Simulation summary

PBEsol predicts that VReP2 (space group P-3m1) has a resistivity times mean free path, ρλ (mean over directions) of 10.74 10⁻¹⁶ Ω m², a resistivity times mean free path, ρλ (in the basal plane) of 11.21 10⁻¹⁶ Ω m², a resistivity times mean free path, ρλ (along c) of 9.908 10⁻¹⁶ Ω m², a Poisson's ratio (Hill average) of 0.240, a longitudinal speed of sound in a polycrystal of 6.717 km/s and a transverse speed of sound in a polycrystal of 3.929 km/s.
r2SCAN gives Co2NiCdN (space group P4/mmm) (remark: without LO-TO splitting) a highest zone-center phonon of 577 cm⁻¹.
HSE06 gives CuInSb (space group P4/nmm) (remark: doubtful: it includes the strain energy of another functional's geometry) a formation energy of 0.03 eV per atom.
PET-MAD-S 1.6 (machine-learned potential) gives Ti5InAl4 (space group P4/mmm) a bulk modulus of 109 GPa.